First-principles data

| Crystal | System | Method | Remark | ¹⁷O C_Q [MHz] | Asymmetry η_Q of the quadrupole coupling tensor |
|---|---|---|---|---|---|
| amorphous oxide with a metal composition of In:Ga:Zn = 1:4:1 | O atom (bonded to 1 In and 2 Ga at 1.83 to 2.12 Å), undefected host, quenched structure no. 3 | r2SCAN | such values missed their lab check; a learned potential made the glass | 5.72 | 0.38 |
| low-density amorphous InGaZnO4 (4.75 g/cm³) | O atom (bonded to 1 In, 1 Ga and 1 Zn; 3.06 Å from the defect) at an O vacancy (charge 0; the missing O was bonded to 2 In and 1 Ga; nearest metals Ga at 1.4 Å, In at 2.0 Å, In at 2.0 Å, Ga at 3.1 Å and Zn at 3.1 Å) | r2SCAN | such values missed their lab check; a learned potential made the glass | 5.46 | 0.17 |